Calculated properties

Compound	Symmetry	Case	Functional	Remark	Principal ⁵¹V hyperfine value (smallest in size) [MHz]	Principal ⁵¹V hyperfine value (middle in size) [MHz]	Principal ⁵¹V hyperfine value (largest in size) [MHz]	Core-polarization part of the isotropic ⁵¹V hyperfine coupling [MHz]
4H-SiC	P63mc	P on Si's site next to vanadium (V, which isn't a vacancy) on Si's site, 4H polytype, charge +1, spin 1/2, on the quasi-cubic site of Si and the quasi-cubic site of Si, about C1 symmetry, nucleus: V with 4 C at 1.95 to 2.00 Å, part of the defect and with the most spin	hybrid DFT (HSE06)	transition-metal guests' couplings missed their lab check; the orbital term is left out, and may be large	-54.3	96.1	-225	-251